Simulation summary

DFT-r2SCAN predicts that Pd migration by the vacancy mechanism in NiSi2 (Fm-3m) (on Si's site, paired with a vacancy of Si) has a Bader charge on Pd at the saddle point of -0.30 e, a μ(Pd) at the transition state of 0 μB, a relaxation volume at the saddle point of -6.0 Å³, a shortest Pd-Ni interatomic distance at the saddle point of 2.42 Å and a shortest Pd-Si interatomic distance at the saddle point of 2.45 Å.

DFT-r2SCAN gives Pd diffusion by exchange with a vacancy in iridium oxide (IrO2) (P4_2/mnm, #136) (substituting for Ir, as a complex with a vacant Ir site) (remark: a structure wasn't relaxed in its final electronic state) a Bader charge on Pd at the saddle point of 1.44 e, a μ(Pd) at the transition state of 0 μB, a relaxation volume at the saddle point of 2.0 Å³ and a shortest Pd-O interatomic distance at the saddle point of 1.96 Å.

DFT-r2SCAN gives Pd migration by the vacancy mechanism in ScAl (Pm-3m) (on Sc's site, paired with a vacancy of Sc) a Bader charge of Pd in the lowest-energy configuration of -2.20 e, a magnetic moment of the palladium atom in the minimum-energy configuration of 0 μB, a ΔV_rel (ground state) of -18.1 Å³, a shortest Pd-Al distance in the lowest-energy state of 2.65 Å and a shortest Pd-Sc distance in the lowest-energy state of 3.34 Å.

DFT-r2SCAN predicts that Pd on C's site in NbC (Fm-3m) has a Bader charge on Pd of -1.02 e, a Pd magnetic moment of 0 μB, a relaxation volume ΔV_rel of 12.6 Å³, a closest Pd-Nb contact of 2.49 Å and a closest Pd-C contact of 3.18 Å.